Computed values

Formula & Symmetry & Method & Remark & ΔH$_f$ [eV per atom] \\
\hline
PbSnPo2 & R-3m & hybrid DFT (HSE06) & doubtful: it includes the strain energy of another functional's geometry & -0.25 \\
ordered Ta$_{0.5}$Nb$_{0.5}$Pt$_2$Al$_5$ & Cmmm & MS0 & - & -0.69 \\
Pt4NiAl2Co3 & Amm2 & r2SCAN+rVV10 & - & -0.48 \\
Mg$_3$Zn$_3$S$_5$Se & Cm & DFT-LDA & doubtful: it includes the strain energy of another functional's geometry & -1.14 \\
CrWMn2Rh12 & I4/mmm & PET-OMat-S (machine-learned potential) & - & -0.17 \\
TaW2 & C2/m & vdW-DF-cx & doubtful: it includes the strain energy of another functional's geometry & -0.10 \\
Ca6Zn5Ga & Cmmm & DFT (r2SCAN) & - & -0.27 \\
LaCuIn & P-62m & MACE-MPA-0 (machine-learned potential) & - & -0.40 \\